Calculations on the reaction Si-H* + Hf(NEtMe)4 → Si-NEtMe* + HfH(NEtMe)3 (Hf(NEtMe)4 = tetrakis(ethylmethylamido)hafnium) on Si(100) (2×1) reconstructed surface with every dimer atom capped by one H (supercell area 1.18 nm², p_gas = 10 Pa) with transition-state theory on optB88-vdW//r2SCAN+rVV10 (remark: r2SCAN+rVV10 missed its lab check on sticking probabilities; a higher saddle may lie on the way; an unconfirmed saddle; crowded by its periodic images; from a constrained structure, not a true saddle; with estimated vibrations) yield a log10 of the rate constant from the adsorbed state in s⁻¹ at 250 °C of 1.3.
Calculations on an N vacancy near the interface of Si3N4 on Si(001) (3.2 Å into the amorphous Si3N4 from interface 1, at a site bonded to 3 Si) with hybrid DFT (HSE06) (remark: one site in one model; the defect moves or rebonds away from this site; this method missed its lab check) yield a thermodynamic transition level ε(+1/-1) relative to the Si valence band maximum of 0.56 eV, a (+1/-1) charge transition level below the CBM of Si of 0.56 eV, an Et − Ev (+1/-1), a-Si3N4 of 2.00 eV and a depth of the (+1/-1) defect level below the conduction band edge of amorphous Si3N4 of 2.44 eV.
With DFT (r2SCAN), we obtain for P_Ga in GaAs (neutral charge state) an onsite force constant Φii of the phosphorus atom along any direction of 7.1 eV/Å².
With optB88-vdW//rev-vdW-DF2, we obtain for SiHF2* → SiF2* + H* on Co/Si-terminated CoSi2(110) (remark: not checked against measurements) a reaction energy for separately adsorbed reactants and products of 0.08 eV.